First-principles data

Q: What does r²SCAN+rVV10 give for the reaction Si-CH3 + HBr → Si-Br + CH4 of one molecule with one Si-CH3 bond in low-k organosilicate glass (SiCOH) with a 2:3 CH3:Si ratio (Si27C18O45H54 supercell) (product geometry, one site chosen for a low TS energy (before reaction: bond length 1.85 Å, Si under attack bound to 3 O and 1 C, departing C bound to 3 H and 1 Si at 110°, 111° and 112° from the bond)) (remark: the glass is a bond-switching model)?
A: The distance from the attacked Si to the molecule's Br is 2.22 Å.